Q: What does r²SCAN give for an In atom (bonded to 5 O; 3.31 Å from the defect) at an O vacancy holding one H (charge -1; as H on metal; the missing O was bonded to 1 Ga and 2 Zn; nearest metals Zn at 1.9 Å, Ga at 2.0 Å, Zn at 2.1 Å, Ga at 2.6 Å and Zn at 2.9 Å) in amorphous InGaZnO₄ (remark: not checked against measurements; a learned potential made the glass; metals trap two of the electrons, and in HSE06 such forms are almost never as stable as charge +1; includes a lasting rearrangement of the glass; without the cell's charged background, about 0.2 eV higher per unit of positive charge; with the core hole its sign may differ)?
A: The In 1s BE shift (initial state only) vs. mean In BE of the defect-free film is 0.04 eV and the initial-state In 1s core-level binding energy shift relative to the same atom in the defect-free structure is 0.11 eV.